Simulation summary

a free-standing SnO$_{2}$(110) thin film (rutile, P42/mnm, 4 cation layers) (2×1 supercell, 2 × (O adsorbed as peroxide) per 43 Å² cell on each surface) was studied in r2SCAN+rVV10 (remark: not checked against measurements), where its tensile (+) or compressive (−) surface stress along the cell's 6.40 Å axis equals 0.23 N/m, its τ$_{⊥}$ (surface stress normal to the 6.40 Å cell edge, tension positive) equals 6.23 N/m and its magnitude of the surface stress f$_{xy}$ (x along the 6.40 Å cell edge) equals 0.00 N/m.